Simulation summary

Compound	Space group	Case	Functional	Result	lab value
TaNb2Ge6	C222	(001) surface, 20.2 Å film	r2SCAN+D3(BJ)	vacuum work function 4.32 eV	-
Ti2Pd2In	P4/mbm	(100) surface, 7.4 Å film	r²SCAN	density of states N(E) averaged over approximately EF ± 0.2 eV 1.033 states/eV per atom	-
BeIn₂N₄Si	#121	-	SevenNet-0 (machine-learned potential)	volume 12.0 Å³ per atom	-
intermetallic CaY₄Pt₅	#123	(101) surface plane, 6.8 Å film	HSE06	calculated Eg 0.00 eV	-
CoPdSb2	P-3m1	(10-10) surface, 13.7 Å film	PET-OMat-S (machine-learned potential)	surface energy σ 0.77 J/m²	-
intermetallic NbFeNi₂	#139	(100) surface plane, 7.2 Å film	PBEsol	calculated Eg 0.00 eV	-
In₄NP₃	#38	V_P⁰ (site 2 of 2), 32-atom cell, from the pure elements	r²SCAN	ΔEf 1.65 eV	-
Au6Ag2In	C2/m	-	PBEsol	bulk modulus B 146 GPa	-
intermetallic NiCu₄	#87	-	HSE06	calculated Eg 0.00 eV	Cu0.8Ni0.2 (alloy): band gap 0 eV (metallic, no gap)
Hf2NiAsP	P63/mmc	Ag substituting for Ni, 1 in 6	PBEsol+DMFT	max. long-lived d moment (PM state) 0.028 μ_B; largest instantaneous d-electron local moment 0.968 μ_B	-
intermetallic LaTa₂Ru₃	#123	V_La⁰, 24-atom cell	PBEsol	density of states N(E) averaged over approximately EF ± 0.4 eV 0.622 states/eV per atom	-
intermetallic HfCoAl₅	#123	V_Al⁰ (11-fold site), 28-atom cell, from the pure elements	PET-OMat-S (machine-learned potential)	ΔEf 1.93 eV	-